Br2 S2 Zr1 [P-1, #2], 2D slab, 4L; r2SCAN+D3(BJ)-ATM; EA: 4.60 eV